Computed values

crystal  symmetry  case  theory  remark  result  experiment
Al4CuAg5  Pm  -  PBEsol  -  electronic DOS in a window of about ±0.4 eV centered on the Fermi energy 0.263 states/eV per atom  -
Ir4La2AsP3  P-4m2  Ga-on-As substitution (Ga_{As}), 1 out of 4  r2SCAN+SOC  -  electronic DOS in a window of about ±0.4 eV centered on the Fermi energy 0.458 states/eV per atom  -
Rh3Ir3Sc2B4  P2/m  Fe-on-Ir substitution (Fe_{Ir}) (site 1 of 2), 1 out of 6  PBEsol  -  electronic DOS in a window of about ±0.4 eV centered on the Fermi energy 0.423 states/eV per atom  -
Ga2InZr2  P4/mbm  -  r2SCAN  -  electronic DOS in a window of about ±0.4 eV centered on the Fermi energy 0.441 states/eV per atom  -
Ti3TaC  C2/m  neutral Ta vacancy, 30-atom cell  HSE06  -  electronic DOS in a window of about ±0.4 eV centered on the Fermi energy 0.674 states/eV per atom  -
Zr3ScY2N6  C2/m  neutral antisite Zr on the Y sublattice (Zr_{Y}), 36-atom host supercell  HSE06  -  electronic DOS in a window of about ±0.4 eV centered on the Fermi energy 0.195 states/eV per atom  -
CuTaGe  Pnma  -  r2SCAN  -  electronic DOS in a window of about ±0.4 eV centered on the Fermi energy 0.214 states/eV per atom  -
Fe5Si3  P63/mcm  -  BEEF-vdW  -  electronic DOS in a window of about ±0.4 eV centered on the Fermi energy 0.863 states/eV per atom; spin polarisation of the electronic states near the Fermi level -38.13 %; largest local spin magnetic moment μ_spin 1.765 Bohr magnetons  ordered moment = 1.55 μB (Mn5Si3 type, for Fe, other of two inequivalent Fe sites)
ThSi2-type YSi2  I41/amd  Pb-on-Si substitution (Pb_{Si}), 1 out of 20  r2SCAN  -  electronic DOS in a window of about ±0.4 eV centered on the Fermi energy 0.382 states/eV per atom  -
Al4CuRuW2  Pmm2  Zn-on-Al substitution (Zn_{Al}) (next to 6 Al, 2 Cu and 4 W), 1 out of 16  HISS  doubtful: the cells may differ in a second way, such as a distortion that only some of them made, so their differences needn't come from the stated change  electronic DOS in a window of about ±0.4 eV centered on the Fermi energy 0.305 states/eV per atom  -
Ir2Cu3Al3  P3m1  neutral Al vacancy (6-fold site), 32-atom cell  vdW-DF2  -  electronic DOS in a window of about ±0.4 eV centered on the Fermi energy 0.350 states/eV per atom  -
SnZn8Cu4  C2/m  -  PBEsol  -  electronic DOS in a window of about ±0.4 eV centered on the Fermi energy 0.295 states/eV per atom  -
V2Nb3C2N3  P3m1  neutral antisite vanadium on the Nb sublattice (site 3 of 3), 40-atom host supercell  HSE06  -  electronic DOS in a window of about ±0.4 eV centered on the Fermi energy 0.405 states/eV per atom  -
Al3Cu2  P-3m1  Zn-on-Cu substitution (Zn_{Cu}), 1 out of 12  v2-sregTM  -  electronic DOS in a window of about ±0.4 eV centered on the Fermi energy 0.276 states/eV per atom  -
Mo3Ir  Pm-3n  Hf substituting for Mo, 4.17% Hf  r2SCAN  doubtful  electronic DOS in a window of about ±0.4 eV centered on the Fermi energy 1.036 states/eV per atom  -
ZnPd2Y3  P-3m1  neutral Y vacancy (V_{Y}) (next to 4 Pd and 4 Zn), 36-atom host supercell  PBEsol  -  electronic DOS in a window of about ±0.4 eV centered on the Fermi energy 0.711 states/eV per atom  -